Compound & Symmetry & Case & Method & Remark & Result \\
\hline
amorphous Ga2O3 (a-Ga2O3) & - & O vacancy (charge +1; the missing O was bonded to 3 Ga; nearest metals Ga at 1.8 Å, Ga at 1.9 Å, Ga at 2.2 Å, Ga at 3.4 Å and Ga at 3.5 Å) & LAK on r2SCAN geometries & not checked against measurements; a learned potential made the glass; this form is never the stable one in HSE06 & standard deviation of the whole ESR pattern from In, Ga and H hyperfine splittings 102.9 mT; standard deviation of the whole ESR pattern from In, Ga and H hyperfine splittings (without the nucleus that adds most) 7.1 mT; participation ratio of the spin (as a share of a cell of about 180 atoms) 0.029 \\
YF3(010) slab & - & reaction YH2* + F* + SiH4(g) → YH3* + SiH3F(g) at a top Y atom (originally bonded to 8 F), A = 1.66 nm² per surface cell & r2SCAN+rVV10 & not checked against measurements & reaction energy of the ligand's uptake 1.31 eV \\
bulk crystalline HfF4 & C2/c & etch reaction HfF4(s) + 2 PEt3(g) → HfF4(PEt3)2(g) & HSE06-D3(BJ)//r2SCAN+rVV10 & only r2SCAN+rVV10 has a lab check's verdict & overall reaction energy per atom removed 0.46 eV \\
quartz (SiO2) & P3221 & (N(O)–F(i)) defect complex, charge 0, atom: F with 1 N at 1.45 Å, part of the defect & HSE06 ΔSCF on r2SCAN geometries & such values missed their lab check, which had only other elements & core-level F 1s binding-energy shift (relative to F on O's site at charge +1) -3.86 eV \\